Calculated properties

Calculations on a Ge dangling bond (backed by three Si) near the interface of SiO2 on relaxed Si0.75Ge0.25(001) (0.5 Å into the Si0.75Ge0.25 from interface 2, total charge 0, reaction: Ge• + NH3 → Ge-NH2 + H) with RPBE (remark: one path at one site in one model; the bonds that change differ from those named; the released atom ends up bonded, not free; not checked against measurements) yield an energy of the transition state with respect to the neutral dangling bond plus free NH$_3$ of 2.15 eV.